Simulation summary

Formula  Space group  Method  Shortest distance between two atoms [Å]
InGaN2  Cm  PBEsol  1.923
TeSe  C2  PBEsol  2.660